Ti3SiC2 (space group P63/mmc), V on Si's site by optB86b-vdW on r2SCAN geometries => μ(V) 0 Bohr magnetons
niobium diboride (space group P6/mmm, No. 191), substitutional vanadium on the Nb site by optB86b-vdW on r2SCAN geometries => μ(V) 0 Bohr magnetons
zirconium (space group P6_3/mmc, No. 194), vanadium on a lattice site by r2SCAN => μ(V) 2.46 Bohr magnetons, trace of the relaxation volume tensor -7.6 Å^3, closest V-Zr contact 3.07 Å
copper dialuminide (space group I4/mcm, No. 140), substitutional vanadium on the Al site by PBEsol on r2SCAN geometries => μ(V) 1.60 Bohr magnetons